{"formula": "CuMnVO4", "sg": "Cmcm", "xc": "r2SCAN+U", "O 2p electron count per atom (filled states)": 5.0, "occupied O 2p band centre relative to the VBM [eV]": -4.99}
{"formula": "SrZnGa2Al", "sg": "I-4m2", "xc": "r2SCAN", "Al 3p electron count per atom (filled states)": 2.4, "occupied Al 3p band center relative to the Fermi level [eV]": -3.59}